formula; system; functional; remark; intrinsic coercive field from the path's steepest slope (forward) [MV/cm]; intrinsic coercive field from the path's steepest slope (backward) [MV/cm]
polar orthorhombic ZrO2 (space group Pca2_1) with 3.12% of the cations replaced by Ge and 3.12% by Ti; stress-free, one quasi-random Zr30GeTiO64 cell, uniform polarization reversal with the polar and spacer layers swapping roles; PBEsol; "the same calculation in r2SCAN+rVV10 missed its lab check; real films switch at far lower fields"; 7.5; 7.7
ZrO2 in space group Pca2₁ (No. 29); (011) film at +2% biaxial strain, uniform polarization reversal with the polar and spacer layers swapping roles; r2SCAN+rVV10; "this method missed its lab check; real films switch at far lower fields"; 9.9; 9.6
polar orthorhombic ZrO2 (space group Pca2_1) with 6.25% of the cations replaced by La and 3.12% of the anions replaced by Cl; stress-free, one quasi-random Zr30La2O62Cl2 cell, uniform polarization reversal with oxygen crossing the cation planes, through Pbcm; PBEsol; "the same calculation in r2SCAN+rVV10 missed its lab check; real films switch at far lower fields"; 13.3; 11.7
polar orthorhombic (Pca21) HfO2 with La on 6.25% of the cation sites and compensating vacancies on 1.56% of the O sites; (001) film at -3% biaxial strain, one quasi-random Hf30La2O63 cell, uniform polarization reversal through the tetragonal structure; LDA; "the same calculation in r2SCAN+rVV10 missed its lab check; the tetragonal structure is distorted; real films switch at far lower fields"; 22.6; 14.8